DFT results

## zircon-type ZrSiO4, zirconium vacancy defect (Vac_Zr), net spin 1 μB at charge +1 and 0 μB at charge 0
hybrid DFT (HSE06) results
remark: the carrier changes its orbital on the way; from an extrapolated curve; such barriers missed their lab check, and real ones can be far lower
classical hole-capture energy barrier from the crossing of the configuration-coordinate curves, initial charge 0: 0.01 eV

## beta-gallium oxide in C2/m, no. 12, vacancy–calcium complex (Vac_Ga–Ca_Ga), on the Ga site with 4 O neighbours at a mean 1.84 Å and the Ga site with 6 O neighbours at a mean 2.00 Å, net spin 2 μB at charge 0 and 1 μB at charge -1
hybrid DFT (HSE06) results
remark: the same atoms are lower as another defect; the host also self-traps holes; from an extrapolated curve; such barriers missed their lab check, and real ones can be far lower
classical hole-capture energy barrier from the crossing of the configuration-coordinate curves, initial charge -1: 0.10 eV

## beta-silicon nitride, hydrogen–hydrogen complex (H_i–H_i), net spin 0 μB at charge +2 and 1 μB at charge +1
DFT (r2SCAN) results
remark: one charge is never the lowest (negative U); the pair isn't bound at some charges; one vibration describes it poorly; such barriers missed their lab check, and real ones can be far lower
classical hole-capture energy barrier from the crossing of the configuration-coordinate curves, initial charge +1: 0.18 eV

## 3C-silicon carbide, tungsten-for-silicon substitution (W_Si), net spin 0 μB at charge +2 and 1 μB at charge +1
hybrid DFT (HSE06) results
remark: from an extrapolated curve; such barriers missed their lab check, and real ones can be far lower
classical electron-capture energy barrier from the crossing of the configuration-coordinate curves, initial charge +2: 0.51 eV

## HfO2 in Pca21, Mg on Hf's site, net spin 1 μB at charge -1 and 0 μB at charge -2
hybrid DFT (HSE06) results
remark: one charge is never the lowest (negative U); such barriers missed their lab check, and real ones can be far lower
classical electron-capture energy barrier from the crossing of the configuration-coordinate curves, initial charge -1: 2.49 eV

## alpha-quartz silica in P3221, no. 154, oxygen–phosphorus complex (O_i–P_Si), net spin 1 μB at charge 0 and 0 μB at charge -1, in a metastable form at charge 0
HISS results
remark: one vibration describes it poorly; from an extrapolated curve; such barriers missed their lab check, and real ones can be far lower
classical hole-capture energy barrier from the crossing of the configuration-coordinate curves, initial charge -1: 0.53 eV

## bixbyite indium oxide, gold-for-indium substitution (Au_In), on the In site with 6 O neighbours at a mean 2.19 Å, net spin 1 μB at charge +1 and 0 μB at charge 0, in a metastable form at charge +1
hybrid DFT (HSE06) results
remark: one charge is never the lowest (negative U); the host also self-traps holes; such barriers missed their lab check, and real ones can be far lower
classical hole-capture energy barrier from the crossing of the configuration-coordinate curves, initial charge 0: 0.02 eV
hole capture barrier from Marcus theory (initial charge state 0): 0.01 eV

## monoclinic ZrO2 in P21/c, N on O's site, on the O site with 3 Zr neighbours at a mean 2.09 Å, net spin 1 μB at charge +4 and 0 μB at charge +3, in a metastable form at charge +4
DD-r2SCAN results
remark: it has rearranged away from the named sites; one charge is never the lowest (negative U); the spin is unsure; such barriers missed their lab check, and real ones can be far lower
classical electron-capture energy barrier from the crossing of the configuration-coordinate curves, initial charge +4: 2.01 eV
non-radiative electron-capture barrier by Marcus theory, starting from charge state +4: 1.46 eV

## diamond-cubic germanium in Fd-3m, no. 227, oxygen–vacancy complex (O_i–Vac_Ge), net spin 1 μB at charge -1 and 0 μB at charge -2
hybrid DFT (HSE06) results
remark: such barriers missed their lab check, and real ones can be far lower
classical electron-capture energy barrier from the crossing of the configuration-coordinate curves, initial charge -1: 0.01 eV
non-radiative electron-capture barrier by Marcus theory, starting from charge state -1: 0.01 eV
hole capture barrier from Marcus theory (initial charge state -2): 0.41 eV

## 2H-MoS2 in P63/mmc, Ti on Mo's site, net spin 0 μB at charge 0 and 1 μB at charge -1
hybrid DFT (HSE06) results
remark: such barriers missed their lab check, and real ones can be far lower
classical hole-capture energy barrier from the crossing of the configuration-coordinate curves, initial charge -1: 0.57 eV
hole capture barrier from Marcus theory (initial charge state -1): 0.43 eV

## rutile titanium dioxide in P42/mnm, no. 136, zinc-for-titanium substitution (Zn_Ti), net spin 1 μB at charge -1 and 0 μB at charge -2
DD-r2SCAN results
remark: one charge is never the lowest (negative U); depends on the cell's size; such barriers missed their lab check, and real ones can be far lower
classical electron-capture energy barrier from the crossing of the configuration-coordinate curves, initial charge -1: 0.62 eV

## hexagonal lanthanum oxide, antimony-for-lanthanum substitution (Sb_La), net spin 1 μB at charge -1 and 0 μB at charge -2, in a metastable form at charge -1
DFT (r2SCAN) results
remark: one charge is never the lowest (negative U); one vibration describes it poorly; the host also self-traps holes; such barriers missed their lab check, and real ones can be far lower
classical hole-capture energy barrier from the crossing of the configuration-coordinate curves, initial charge -2: 1.54 eV
hole capture barrier from Marcus theory (initial charge state -2): 0.49 eV

## bixbyite yttrium oxide, nitrogen-for-oxygen substitution (N_O), net spin 0 μB at charge +1 and 1 μB at charge 0
DFT (r2SCAN) results
remark: one charge is never the lowest (negative U); the spin is unsure; the carrier changes its orbital on the way; one vibration describes it poorly; from an extrapolated curve; such barriers missed their lab check, and real ones can be far lower
classical electron-capture energy barrier from the crossing of the configuration-coordinate curves, initial charge +1: 0.00 eV

## HZO in Pc, no. 7, rhodium-for-hafnium substitution (Rh_Hf), net spin 0 μB at charge -1 and 1 μB at charge -2
DD-r2SCAN results
remark: a lower electronic state was found; the host also self-traps holes; such barriers missed their lab check, and real ones can be far lower
classical hole-capture energy barrier from the crossing of the configuration-coordinate curves, initial charge -2: 1.53 eV
hole capture barrier from Marcus theory (initial charge state -2): 0.92 eV

## zinc-blende CdTe in F-43m, Os on Cd's site, net spin 2 μB at charge 0 and 3 μB at charge -1
DD-r2SCAN results
remark: the spin is unsure; a lower electronic state was found; such barriers missed their lab check, and real ones can be far lower
classical electron-capture energy barrier from the crossing of the configuration-coordinate curves, initial charge 0: 0.03 eV
non-radiative electron-capture barrier by Marcus theory, starting from charge state 0: 0.03 eV
hole capture barrier from Marcus theory (initial charge state -1): 1.74 eV

## hexagonal gallium nitride, vacancy–sulfur complex (Vac_Ga–S_N), net spin 2 μB at charge 0 and 1 μB at charge -1
DFT (r2SCAN) results
remark: from an extrapolated curve; such barriers missed their lab check, and real ones can be far lower
classical electron-capture energy barrier from the crossing of the configuration-coordinate curves, initial charge 0: 0.79 eV